r2SCAN+rVV10 gives a slab of Pca2_1 Hf0.5Zr0.5O2(001) in contact on both sides with the Si face of short-circuited CoSi2(001) electrodes (8 cation planes thick, ordered alloy, fluorite-type CoSi2 strained to fit the film, abrupt single-domain model, polarization counted from cubic fluorite, with 1/2 O removed for each outermost cation at its top interface, polarized away from the top interface) (remark: not checked against measurements) a mean out-of-plane polar cation-anion offset in the bulk of 0.29 Å.

r2SCAN+rVV10 gives a hexagonal wurtzite Al0.67Sc0.33N(0001) slab between the Ti-terminated (111) surfaces of two TiN electrodes shorted together (8 cation planes thick, ordered alloy with zigzag chains of the rarer cation, rock-salt TiN strained to fit the film, abrupt single-domain model, with Ta in place of the metal of the electrode's first plane at its top interface, polarized away from the top interface) (remark: not checked against measurements) a mean out-of-plane polar cation-anion offset in the bulk of 0.50 Å.

r2SCAN+rVV10 predicts that an MFM capacitor at V = 0 (film: Pca21 Hf0.5Zr0.5O2 (001), both electrodes: Pd (110)) (8 cation planes thick, ordered alloy, fcc Pd strained to fit the film, abrupt single-domain model, polarization counted from cubic fluorite) (remark: not checked against measurements) has a mean out-of-plane polar cation-anion offset in the bulk of 0.29 Å.